DFT results

| Formula | Space group | Theory | Remark | E_form [eV atom⁻¹] | experimental value |
|---|---|---|---|---|---|
| Ga3NP2 | Imm2 | DFT-PBEsol | - | -0.35 | - |
| CuIn2SbSe2 | I-4m2 | DFT-r2SCAN | - | -0.40 | - |
| Ta4CO3 | Pm-3m | TPSS | doubtful: it includes the strain energy of another functional's geometry | -0.95 | - |
| ordered AlP0.8Sb0.2 | Cm | r2SCAN+D3(BJ) | - | -0.59 | - |
| Sr2HfAlO6 | Fm-3m | DFT (LDA) | - | -3.39 | - |
| Al4PAsSb2 | Cm | TM | - | -0.19 | - |
| HfZrMoIr | F-43m | r2SCAN+rVV10 | - | -0.60 | - |
| CaPb4S5 | Immm | r2SCAN+rVV10 | - | -1.09 | - |
| RhGeO4 | Cmmm | DFT-r2SCAN | - | -1.31 | - |
| AuBiOSe | P4/nmm | HSE06+D3(BJ) | - | -0.55 | - |
| pentalithium gallate | P2/m | TPSS | - | -1.90 | - |
| Sc2HfN2 | R-3m | MS0 | doubtful: it includes the strain energy of another functional's geometry | -1.56 | - |
| B8 barium monoxide | - | MS-PBEl | - | -2.51 | BaO (Fm-3m): formation enthalpy = -133.4 kcal/mol (heat of oxidation per mole of metal) |
| FeCo2NiN | P4/mmm | TM | - | -0.01 | - |
| BeCdGe2As4 | I-4 | AM05 | doubtful: it includes the strain energy of another functional's geometry | -0.07 | - |
| Na2PbCdCl6 | R3 | DFT-PBEsol | - | -1.43 | - |